crystal & system & functional & remark & result \\
\hline
amorphous oxide with a metal composition of In:Ga:Zn = 1:2:1 & Ga atom (bonded to 4 O; 3.90 Å from the defect) at an O vacancy holding one H (charge -1; as H on metal; the missing O was bonded to 1 In and 2 Ga; nearest metals Ga at 1.9 Å, Ga at 1.9 Å, Zn at 3.0 Å, Ga at 3.1 Å and Ga at 3.2 Å) & HSE06 on r2SCAN geometries & such values missed their lab check; a learned potential made the glass; it may ionize in a larger cell; metals trap two of the electrons, and in HSE06 such forms are almost never as stable as charge +1; includes a lasting rearrangement of the glass & NQCC C_Q for Ga-71 12.2 MHz \\
amorphous In-Ga-Zn oxide (In:Ga:Zn = 2:3:1) & Ga atom (with a share of the trapped electrons; neighbours O at 1.93, 1.95 and 1.99 Å; nearest metal Zn at 2.51 Å; 1.77 Å from the defect) at an O vacancy with one H 3.9 Å away (charge -1; as H on metal; the missing O was bonded to 1 In, 2 Ga and 1 Zn; the metals nearest to the vacant site are Zn at 1.5 Å, Ga at 1.8 Å, Ga at 2.1 Å, Zn at 2.6 Å and In at 3.6 Å) & LAK on r2SCAN geometries & such values missed their lab check; a learned potential made the glass; metals trap two of the electrons, and in HSE06 such forms are almost never as stable as charge +1 & NQCC C_Q for Ga-71 -28.2 MHz; quadrupolar asymmetry parameter ηQ 0.10 \\
amorphous Ga-Zn-O with Ga:Zn = 1:1 & Ga atom (bonded to 5 O; 3.48 Å from the defect) at interstitial H (charge -1; as H on metal; nearest metals Ga at 1.5 Å, Zn at 2.8 Å, Zn at 2.9 Å, Ga at 3.1 Å and Ga at 3.2 Å) & LAK on r2SCAN geometries & such values missed their lab check; a learned potential made the glass; usually not the lowest form at this charge & NQCC C_Q for Ga-71 -3.9 MHz \\
amorphous In-Ga oxide (In:Ga = 2:1) & Ga atom (bonded to 5 O; 3.75 Å from the defect) at interstitial H (charge -1; as H on metal; nearest metals Ga at 1.7 Å, In at 1.9 Å, In at 2.9 Å, In at 3.2 Å and Ga at 3.6 Å) & DFT (r2SCAN) & such values missed their lab check; a learned potential made the glass; usually not the lowest form at this charge; the sign means little, as η is near 1 & NQCC C_Q for Ga-71 13.7 MHz; quadrupolar asymmetry parameter ηQ 0.97 \\
amorphous In-Ga-O with In:Ga = 1:5 & Ga atom (neighbours O at 1.85, 1.86 and 1.97 Å; H at 1.52 Å; nearest metal Ga at 2.99 Å; 1.52 Å from the defect) at interstitial H (charge -1; as H on metal; nearest metals Ga at 1.5 Å, Ga at 2.6 Å, Ga at 2.7 Å, In at 2.8 Å and Ga at 3.1 Å) & LAK on r2SCAN geometries & such values missed their lab check; a learned potential made the glass; usually not the lowest form at this charge; includes a lasting rearrangement of the glass & NQCC C_Q for Ga-71 36.2 MHz; quadrupolar asymmetry parameter ηQ 0.82 \\
amorphous Ga2O3 & Ga atom (neighbours O at 1.89, 1.93, 1.96 and 2.01 Å; H at 1.66 Å; nearest metal Ga at 2.68 Å; 1.66 Å from the defect) at interstitial H (charge -1; as H on metal; nearest metals Ga at 1.7 Å, Ga at 1.9 Å, Ga at 2.8 Å, Ga at 3.2 Å and Ga at 3.3 Å) & LAK on r2SCAN geometries & such values missed their lab check; a learned potential made the glass; usually not the lowest form at this charge & NQCC C_Q for Ga-71 -16.9 MHz; quadrupolar asymmetry parameter ηQ 0.40 \\
amorphous oxide with a metal composition of In:Ga:Zn = 1:4:1 & Ga atom (bonded to 5 O at 1.88 to 2.15 Å), no defects, quench #7 & DFT (r2SCAN) & such values missed their lab check; a learned potential made the glass; the sign means little, as η is near 1 & NQCC C_Q for Ga-71 -18.9 MHz; quadrupolar asymmetry parameter ηQ 0.99 \\
amorphous In-Ga-O with In:Ga = 1:2 & Ga atom (bonded to 5 O at 1.84 to 2.10 Å), no defects, quench #4 & HSE06 on r2SCAN geometries & such values missed their lab check; a learned potential made the glass & NQCC C_Q for Ga-71 17.5 MHz \\
amorphous oxide with a metal composition of In:Ga:Zn = 3:2:1 & Ga atom (bonded to 4 O; to 5 O without the defect; 2.06 Å from the defect) at an O vacancy (charge +2; the missing O was bonded to 2 In and 1 Ga; nearest metals Ga at 2.1 Å, In at 2.4 Å, In at 2.4 Å, In at 3.5 Å and Ga at 3.7 Å) & HSE06 on r2SCAN geometries & such values missed their lab check; a learned potential made the glass & NQCC C_Q for Ga-71 18.8 MHz \\
amorphous Ga-Zn-O with Ga:Zn = 5:1 & Ga atom (bonded to 5 O; to 4 O without the defect; 2.58 Å from the defect) at interstitial H (charge -1; as a hydroxyl; nearest metals Ga at 2.5 Å, Zn at 2.5 Å, Ga at 2.6 Å, Ga at 2.7 Å and Ga at 2.9 Å) & HSE06 on r2SCAN geometries & such values missed their lab check; a learned potential made the glass; metals trap two of the electrons & NQCC C_Q for Ga-71 11.8 MHz \\
amorphous oxide with a metal composition of In:Ga:Zn = 1:1:2 & Ga atom (bonded to 4 O; 3.80 Å from the defect) at an O vacancy (charge 0; the missing O was bonded to 2 Ga and 1 Zn; nearest metals Ga at 1.5 Å, Ga at 1.7 Å, Zn at 2.0 Å, Zn at 3.5 Å and Ga at 3.6 Å) & LAK on r2SCAN geometries & such values missed their lab check; a learned potential made the glass & NQCC C_Q for Ga-71 -9.5 MHz \\
amorphous Ga-Zn oxide (Ga:Zn = 2:1) & Ga atom (bonded to 4 O; 3.07 Å from the defect) at interstitial H (charge +1; as a hydroxyl; nearest metals Ga at 2.5 Å, Ga at 2.6 Å, Ga at 2.7 Å, Zn at 2.9 Å and Ga at 2.9 Å) & HSE06 on r2SCAN geometries & such values missed their lab check; a learned potential made the glass; includes a lasting rearrangement of the glass; the sign means little, as η is near 1 & NQCC C_Q for Ga-71 10.1 MHz \\
amorphous Ga-Zn oxide (Ga:Zn = 1:2) & Ga atom (with a share of the trapped electrons; neighbours O at 1.86, 1.87 and 1.99 Å; nearest metal Zn at 2.44 Å; 2.39 Å from the defect) at interstitial H (charge -1; as a hydroxyl; nearest metals Ga at 2.4 Å, Zn at 2.5 Å, Zn at 2.5 Å, Zn at 2.7 Å and Zn at 2.7 Å) & DFT (r2SCAN) & such values missed their lab check; a learned potential made the glass; metals trap two of the electrons, and in HSE06 such forms are almost never as stable as charge +1; includes a lasting rearrangement of the glass & NQCC C_Q for Ga-71 -26.6 MHz; quadrupolar asymmetry parameter ηQ 0.67 \\
amorphous In-Ga-Zn oxide (In:Ga:Zn = 3:1:1) & Ga atom (bonded to 4 O; to 5 O without the defect; 2.11 Å from the defect) at an O vacancy (charge +2; the missing O was bonded to 2 In and 1 Ga; nearest metals Ga at 2.1 Å, In at 2.2 Å, In at 2.3 Å, In at 3.2 Å and Zn at 3.3 Å) & LAK on r2SCAN geometries & such values missed their lab check; a learned potential made the glass; includes a lasting rearrangement of the glass; the sign means little, as η is near 1 & NQCC C_Q for Ga-71 7.8 MHz \\
amorphous oxide with a metal composition of In:Ga:Zn = 1:3:6 & Ga atom (bonded to 4 O; 3.28 Å from the defect) at an O vacancy with one H 2.9 Å away (charge -1; as H on metal; the missing O was bonded to 1 Ga and 2 Zn; the metals nearest to the vacant site are Ga at 1.5 Å, Zn at 1.7 Å, Zn at 1.8 Å, Zn at 2.7 Å and Ga at 3.3 Å) & HSE06 on r2SCAN geometries & such values missed their lab check; a learned potential made the glass; metals trap two of the electrons, and in HSE06 such forms are almost never as stable as charge +1 & NQCC C_Q for Ga-71 27.4 MHz \\
amorphous oxide with a metal composition of In:Ga:Zn = 2:1:1 & Ga atom (bonded to 5 O; 3.37 Å from the defect) at an O vacancy with one H 3.1 Å away (charge -1; as H on metal; the missing O was bonded to 1 Ga and 2 Zn; the metals nearest to the vacant site are Zn at 1.6 Å, Ga at 1.6 Å, Zn at 2.2 Å, Zn at 2.6 Å and In at 3.3 Å) & LAK on r2SCAN geometries & such values missed their lab check; a learned potential made the glass; the structure isn't a minimum in HSE06; it may ionize in a larger cell; metals trap two of the electrons, and in HSE06 such forms are almost never as stable as charge +1 & NQCC C_Q for Ga-71 14.2 MHz \\